Simulation summary

I on N's site in free-standing monolayer h-BN by r2SCAN+rVV10+SOC (remark: such values missed their lab check) -> transition level above valence band (+2/+1) -1.11 eV, transition level relative to the vacuum level (+2/+1) -7.15 eV, transition level above valence band (+1/0) -0.14 eV, transition level relative to the vacuum level (+1/0) -6.18 eV, transition level above valence band (0/-1) 4.61 eV, transition level relative to the vacuum level (0/-1) -1.43 eV
amorphous Al₂O₃ with 7.2 OH/nm², reaction O-[C4H12NSi]* + Mo(NMe2)4 → O-Mo(NMe2)3* + [C4H12NSi]NMe2 (Mo(NMe2)4 = tetrakis(dimethylamido)molybdenum) at a full inhibitor layer of bis(dimethylamino)dimethylsilane (bound by SiMe2(NMe2)2 + H* → SiC4H12N* + C2H7N; 1.8 per nm²), less one molecule per cell,, supercell area 1.11 nm², p_gas = 10 Pa by transition-state theory on rev-vdW-DF2//r2SCAN+rVV10 (remark: not checked against measurements; from a constrained structure, not a true saddle; its electronic state is in doubt; one patch of a glass that a learned potential made; the slab has a lower form; the true top may be higher; with estimated vibrations) -> log10 of the net rate per site in s⁻¹, ignoring competing reactions (150 °C) -24.7, log10 of the net rate per site in s⁻¹, ignoring competing reactions (250 °C) -21.0, log10 of the net rate per site in s⁻¹, ignoring competing reactions (350 °C) -18.5
rock salt AlN with Mg on 12.5% of the cation sites and Sn on 12.5% of the cation sites, stress-free, one quasi-random Al36Mg6Sn6N48 cell by HSE06 on r2SCAN+rVV10 geometries (remark: this method missed its lab check) -> computed band gap (counting any defect levels) 4.4 eV
e + GeH₂(NH₂)₂ → H + GeH(NH₂)₂+ + 2e (dissociative ionization, gas phase) by ωB97M-V//ωB97X-D3(BJ) (remark: not checked against measurements) -> thermochemical threshold energy at 0 K 9.66 eV
AlB2-type VB₂ by r2SCAN (remark: not checked against measurements) -> Fermi surface area summed over both spins 42.1 Å⁻², mean Fermi velocity 5.64 ×10⁵ m/s, density of states at the Fermi level 0.404 states/(eV atom)
AlH₂Cl* → AlHCl* + H* on the Al-terminated θ-CuAl₂(001) surface by rev-vdW-DF2 (remark: this method missed its lab check) -> activation barrier from the adsorbed reactant 0.38 eV, energy of the transition state relative to the gas-phase reactant -1.39 eV
the gas-phase dissociative ionization e⁻ + SiF2BrI → SiFBrI + F⁺ + 2 e⁻ by PBE0-D3(BJ)//ωB97X-D3(BJ) (remark: not checked against measurements) -> thermochemical threshold energy at 0 K 23.68 eV
a-InGaZnO₄ (low density, 4.75 g/cc), Zn atom (bonded to 3 O; 3.12 Å from the defect) at interstitial H (charge -1; as a hydroxyl; nearest metals Zn at 2.6 Å, In at 2.8 Å, In at 2.8 Å, Zn at 2.9 Å and Zn at 3.1 Å) by LAK on r2SCAN geometries (remark: such values missed their lab check; a learned potential made the glass; it may ionize in a larger cell; metals trap two of the electrons, and in HSE06 such forms are almost never as stable as charge +1) -> quadrupole coupling C_Q of ⁶⁷Zn 49.1 MHz
reaction intermediate of Ga(C₂H₅)₃ + AlCl₃ → Ga(C₂H₅)₂Cl + Al(C₂H₅)Cl₂ (ligand exchange, gas phase), singlet, both breaking and forming bonds present by PW6B95-D3(BJ)//ωB97X-D3(BJ) (remark: not checked against measurements) -> enthalpy at 298 K relative to the separated reactants -103.9 kJ/mol
Heusler Ni₂CuSn, structure optimized with r2SCAN by LAK + Boltzmann transport with a constant relaxation time (remark: the same calculation in r2SCAN missed its lab check on Hall coefficients for a constant mean free path; the lattice has imaginary phonons at 295 K in one or more functionals) -> ordinary weak-field Hall coefficient at 295 K (negative if electron-like) 0.321 ×10⁻¹⁰ m³/C
bare TiN(100), reaction [C6H6N]* + TiCl4 → Cl* + [C6H6N]TiCl3 at a full inhibitor layer of aniline (bound by aniline → C6H6N* + ½ H2; 4.5 per nm²), 1.78 nm² cell by r2SCAN+rVV10 (remark: not checked against measurements) -> reaction energy (from the separated reactants to the separated products) 0.18 eV
solid Sr(C5Me5)2(thf)2, molecular crystal, space group C2/c, Z = 4 in the primitive cell by rev-vdW-DF2 (remark: this method missed its lab check on differences between like compounds; this functional's sublimation energies depend on the pseudopotentials) -> static sublimation energy (no vibrations) 180.1 kJ/mol, sublimation enthalpy at 298 K (estimated as the static energy minus 2RT) 175.2 kJ/mol, energy to separate the crystal into unrelaxed molecules 194.4 kJ/mol, energy change of a free molecule on relaxing from its shape in the crystal -14.3 kJ/mol